Calculated properties

## tetragonal rutile SnO<sub>2</sub>, Ga<sub>Sn</sub>, charge +1, spin 1, about C2v symmetry, nucleus: Sn with 6 O at 2.01 to 2.19 Å, 2.19 Å from the atom with the most spin, mean of 2 alike
HSE results
remark: the isotropic part lacks core polarization
principal ¹¹⁹Sn hyperfine value (smallest in size): 54.2 MHz
principal ¹¹⁹Sn hyperfine value (middle in size): 56.0 MHz
principal ¹¹⁹Sn hyperfine value (largest in size): 62.4 MHz